Simulation summary

| crystal | system | theory | remark | log10 of the uptake rate on Mo(110) over that on Si3N4 (150 °C) | log10 of the uptake rate on Mo(110) over that on Si3N4 (250 °C) | log10 of the uptake rate on Mo(110) over that on Si3N4 (350 °C) |
|---|---|---|---|---|---|---|
| uncovered Mo(110) vs. NH2/NH-terminated amorphous Si3N4 (4.3 and 4.3 per nm² respectively) | initial uptake of tricarbonyl(cycloheptatriene)molybdenum after the inhibitor (dimethylamino)trimethylsilane (100 Pa; a full layer wherever it stays), p_precursor = 10 Pa | transition-state theory on optB88-vdW//r2SCAN+rVV10 (no better than guessing on published processes) | r2SCAN+rVV10 missed its lab check on sticking probabilities; first steps on ideal surfaces, not a film's selectivity; one patch of a glass that a learned potential made; the slab has a lower form; this approach missed its lab check on selectivity; uptake on Mo(110) is rough | 7.2 | 5.4 | 4.1 |